First-principles data

Task: estimate the rev-vdW-DF2 result for Ba₂CaMgSe₆Zn₂ (C2/m, monoclinic) (remark: doubtful: it includes the strain energy of another functional's geometry).
Answer: formation energy referenced to the Cmcm phases of BaCaZnSe₃ and BaMgZnSe₃ 0.222 meV/atom